Calculated properties

HSE06 gives C$_{12}$H$_{10}$Cl$_{2}$N$_{2}$ in P-1 a calculated energy band gap of 3.42 eV.

r²SCAN shifted to the HSE06 gap gives LaCuOSe in P4/nmm a static refractive index n(0) of 2.56, an electronic contribution to the dielectric constant of 6.53, a n(589 nm) of 2.73, a long-wavelength birefringence of 0.099, a double refraction for 589 nm light of 0.142 and a threshold energy for direct absorption of 1 per micrometer of 2.85 eV.

HSE06 predicts that lithium thallium niobium fluoride (LiTlNbF$_{6}$) in P-31c has a calculated energy band gap of 2.40 eV.

r2SCAN predicts that BaCaAg$_{2}$Au$_{2}$ intermetallic in P-3m1 has a calculated SOC-corrected band gap of 0.00 eV.